{"formula": "low-density a-InGaZnO4 (ρ = 4.75 g/cm³)", "case": "O atom (neighbours Ga at 1.86 Å (which has 4 O), Ga at 1.86 Å (3 O), In at 2.11 Å (5 O); 2.97 Å from the defect) at interstitial H (charge -1; as H on metal; nearest metals Ga at 1.5 Å and In at 3.3 Å)", "xc": "r2SCAN ΔSCF", "remark": "not checked against measurements; a learned potential made the glass; usually not the lowest form at this charge; without the cell's charged background, about 0.2 eV higher per unit of positive charge", "core-level O 1s binding-energy shift (relative to its element's mean in the defect-free film) [eV]": 0.14}
{"formula": "diamond cubic Si", "sg": "Fd-3m", "case": "C_i-N_i, charge -1, Cs symmetry, atom: the defect's N, with 3 Si as neighbours", "xc": "r²SCAN", "single-atom (Einstein) wavenumber (stiffest axis, with all other atoms held) [cm-1]": 962, "single-atom (Einstein) wavenumber (middle axis, with all other atoms held) [cm-1]": 627, "single-atom (Einstein) wavenumber (softest axis, with all other atoms held) [cm-1]": 281}
{"formula": "HfZrO4", "sg": "Pc", "case": "Rh_Hf, defect with net charge -3 in the polar orthorhombic polymorph, (001) planes occupied alternately by hafnium and zirconium", "xc": "r²SCAN", "remark": "such values missed their lab check", "initial-state O 1s binding-energy shift from the perfect crystal (one atom 2.0 Å from the defect's centre, the lower in value of 2 sorts there) [eV]": -0.19, "initial-state O 1s binding-energy shift from the perfect crystal (one atom 2.0 Å from the defect's centre, the higher in value of 2 sorts there) [eV]": 0.00, "initial-state O 1s binding-energy shift from the perfect crystal (one atom 2.1 Å from the defect's centre, the lower in value of 2 sorts there) [eV]": -0.39, "initial-state O 1s binding-energy shift from the perfect crystal (one atom 2.1 Å from the defect's centre, the higher in value of 2 sorts there) [eV]": -0.10, "initial-state O 1s binding-energy shift from the perfect crystal (one atom 2.9 Å from the defect's centre) [eV]": -1.03, "initial-state O 1s binding-energy shift from the perfect crystal (one atom 3.0 Å from the defect's centre) [eV]": -0.51}
{"formula": "CHCCHCC adsorbed on the Al/Co-terminated CoAl(110) surface", "xc": "rev-vdW-DF2", "shortest bond from adsorbate C to surface Co [Å]": 1.84, "shortest bond from adsorbate C to surface Al [Å]": 2.13, "longest C-C bond length within the adsorbate [Å]": 1.44, "C-H bond length within the adsorbate [Å]": 1.10}
{"formula": "originally bare (10-10) face of wurtzite-type ZnO after uptake of 1.5 HBr molecules per square nanometer", "case": "simulation cell with a 1.34 nm² cross-section parallel to the surface", "xc": "r2SCAN+rVV10", "mean Bader charge (added H bonded to 1 O) [e]": 0.59, "mean H-O bond length (added H bonded to 1 O) [Å]": 0.969}
{"formula": "bare α-Al2O3(0001)", "case": "Si atom (bonded to O and 3 C) of intact adsorbed SiMe3(OMe), coverage 0.73 per nm²", "xc": "r2SCAN+rVV10", "remark": "at best metastable, as a reacted form is lower", "bond length Si-O [Å]": 1.73, "shortest bond length Si-C [Å]": 1.85, "longest bond length Si-C [Å]": 1.86, "height above the adsorbate-free surface's top heavy atom [Å]": 3.3}
{"formula": "the gas-phase reaction Al(CH3)3 + Si(OH)3(Si(OH)3) → Al(Si(OH)3)(CH3)2 + Si(OH)3(CH3)", "case": "second reactant: a molecular model of an oxygen vacancy, which is an Si-Si bond; surface modeled: silica", "xc": "transition-state theory with Eckart tunneling on ωB97M-V//ωB97X-D3(BJ)", "remark": "not checked against measurements; the pair has a much lower bound form, so the molecule may stay on the site instead; another of the model's groups binds in the highest saddle, which may lie too low", "log10 of the reaction probability per collision (100 °C, high-pressure limit)": -13.5, "log10 of the reaction probability per collision (200 °C, high-pressure limit)": -12.1, "log10 of the reaction probability per collision (300 °C, high-pressure limit)": -11.2, "log10 of the reaction probability per collision (400 °C, high-pressure limit)": -10.6}
{"formula": "the gas-phase dissociative electron attachment e⁻ + Hf(MeCp)(NMe2) → Hf(NMe2) + MeCp⁻", "xc": "r2SCAN-D4//ωB97X-D3(BJ)", "remark": "not checked against measurements; a ground state's spin is unsure", "thermochemical threshold energy at 0 K [eV]": 2.59}